Calculated properties

[r2SCAN+rVV10] LaRhSb2 (P4/nmm): ε_1 at 633 nm = -2.2, imaginary part of the relative permittivity at 633 nm = 13
[r²SCAN] HfMgSc2 (P4/mmm, No. 123): bulk modulus = 63 GPa
[r²SCAN] Ga2Rh5Ge (Pbam, No. 55): imaginary part of the dielectric constant due to interband transitions at 0.5 eV = 61, imaginary part of the dielectric constant due to interband transitions at 0.75 eV = 64, imaginary part of the dielectric constant due to interband transitions at 1 eV = 44, imaginary part of the dielectric constant due to interband transitions at 1.25 eV = 37, imaginary part of the dielectric constant due to interband transitions at 1.5 eV = 34, imaginary part of the dielectric constant due to interband transitions at 2 eV = 32
[r2SCAN+rVV10] Rb8Br5Cl3 (R-3m): conduction-band effective mass = 0.40 m0